First-principles data

HSE run on BeSbAs (#33) finished: computed band gap = 0.68 eV
r²SCAN run on YNi2Ir3 (#191) finished: enthalpy of formation = -0.44 eV/atom
r²SCAN run on 8H-ZnS (P63mc) finished: max. principal κL (300 K, BTE, r2SCAN) = 29.04 W m⁻¹ K⁻¹, cutoff MFP giving half of the total lattice thermal conductivity at 300 K by the BTE with the r2SCAN meta-GGA = 300.6 nm, lattice contribution to the thermal conductivity at 300 K (directional average, single isotope per element, r2SCAN + BTE) = 29.57 W m⁻¹ K⁻¹, Γ_4ph/Γ_total of heat-carrying phonons at 300 K (r2SCAN, BTE) = 17 %
r²SCAN run on SrCuPb (#194), element: Cu finished: average screening contribution to the Cu 2p3/2 shift = 0.25 eV
r2SCAN, averaged at 300 K run on MgGeO3 (magnesium metagermanate) (#155) finished: mean hole effective mass mh* = 4.15 m₀
r²SCAN run on Nb2AlN (#194) finished: enthalpy of formation = -0.83 eV/atom
r²SCAN run on In6WO12 (#148) finished: static εr = 35.8
r²SCAN run on BaSi2B2O8 (Pnma) finished: computed band gap = 6.37 eV